Calculated properties

Ru(tmm)(CO)3 adsorbed on Al-terminated RuAl(100) precovered with 5.0 C2H5 per nm², 1.61 nm² cell, tmm: trimethylenemethane by rev-vdW-DF2 -> longest Ru-C bond length within the adsorbate 2.25 Å, C-C bond length within the adsorbate 1.44 Å, C-O bond length within the adsorbate 1.15 Å